Within PBEsol on HSE06 geometries, the point defect As_N in AlN (charge +1, spin 1/2, about C3v symmetry, nucleus: As with 4 Al at 2.27 to 2.47 Å, part of the defect and with the most spin) is found to have an arsenic-75 quadrupolar coupling constant C_Q of 273 MHz and a ∫(ρ↑ − ρ↓) dV over the atom's Voronoi cell of 0.429 electrons. the reaction cyclo[C(CHCH)CCCHCH]* → cyclo[C(CH)CCCHCH]* + CH* on Si-terminated NiSi2(111) was studied in rev-vdW-DF2 (remark: this method missed its lab check; the surface itself rearranges), where its intrinsic activation energy of the surface step, from the adsorbed reactant equals 1.77 eV. Within a collision-limit estimate on r²SCAN-D4//PBE0-D3(BJ), the gas-phase reaction Ti(SiCl3)Cl3 → TiCl3 + SiCl3 (remark: not checked against measurements) is found to have an upper bound on log10(k∞/s⁻¹) at 200 °C of 0.3, an upper bound on log10(k∞/s⁻¹) at 300 °C of 3.7 and an upper bound on log10(k∞/s⁻¹) at 400 °C of 6.1. The reaction C3H9Si* + H2O → C3H10OSi + H* at a full inhibitor layer of (diethylamino)trimethylsilane (bound by SiMe3(NEt2) + H* → SiC3H9* + C4H11N; 2.5 per nm²) on a-HfO2 slab with 6.7 surface OH per nm² (surface cell area 1.19 nm², p = 10 Pa) was studied in transition-state theory on ωB97M-V//r²SCAN+rVV10 (remark: r2SCAN+rVV10 missed its lab check on layers' densities and losses; one patch of a glass that a learned potential made; the loss may only thin the layer; with estimated vibrations), where its log10 of net reaction events per site per second at 150 °C, disregarding competing reactions equals -14.4, its log10 of net reaction events per site per second at 250 °C, disregarding competing reactions equals -11.6, its log10 of net reaction events per site per second at 350 °C, disregarding competing reactions equals -9.6 and its log10 of net reaction events per site per second at 450 °C, disregarding competing reactions equals -8.2.